At the PET-OMat-S (machine-learned potential) level, NbS in P63/mmc (started as wurtzite) shows a relative energy E_rel vs. the NiAs-type polymorph of 399.9 meV atom⁻¹. According to MS2, tetragonal VP in I41md has a relative energy E_rel vs. the NiAs-type polymorph of -4.49 meV atom⁻¹.